Simulation summary

formula & functional & largest lasting moment of a d shell in the paramagnet [μB] & largest instantaneous moment of a d shell [μB] \\
\hline
monoclinic strontium cobalt tungstate & PBEsol+DMFT & 2.814 & 2.856 \\